Simulation summary

Calculations on initially clean Al(111) after adsorption of 21.8 F atoms per nm² (0.83 nm² cell) with r2SCAN+rVV10 (remark: a rebuilt layer, which a real surface needn't reach; from a provisional projection) yield a mean F-Al ICOHP (added F bonded to 2 Al) of -4.99 eV and a mean F-Al bond order ICOBI (added F bonded to 2 Al) of 0.37.

Calculations on Al₂O₃ (amorphous, OH-terminated, rearranged) with F substituted for OH at an areal density of 3.6 nm⁻² (1.11 nm² cell) with r2SCAN+rVV10 (remark: a rebuilt layer, which a real surface needn't reach; from a provisional projection; one patch of a glass that a learned potential made) yield a mean F-Al ICOHP (added F bonded to 1 Al) of -7.13 eV and a mean F-Al bond order ICOBI (added F bonded to 1 Al) of 0.56.

Calculations on AlN(10-10), with one F on each top Al and one H on each top N, after adsorbing 6.5 HF per nm² (0.93 nm² cell) with r2SCAN+rVV10 (remark: a rebuilt layer, which a real surface needn't reach; from a provisional projection) yield a mean F-Al ICOHP (added F bonded to 2 Al) of -5.12 eV and a mean F-Al bond order ICOBI (added F bonded to 2 Al) of 0.38.